Simulation summary

Compound	Case	Functional	Remark	Minimum Ni-Ni interatomic distance in the cluster [Å]	Nearest-neighbour distance to surface N [Å]	net atomic charge summed over the cluster, Bader method [e]	Σm_Hirshfeld over the cluster atoms (spin only) [μ_B]	Cluster/support interaction energy with the isolated cluster kept at its adsorbed geometry (positive for attraction) [eV]
6-atom nickel nucleus on the clean distorted cubic TaN(100) surface	lowest flat-lying form	DFT (PBEsol)	a soft, vacancy-free slab, unlike the real crystal; the flat form isn't level	2.29	1.85	-0.98	0.0	11.86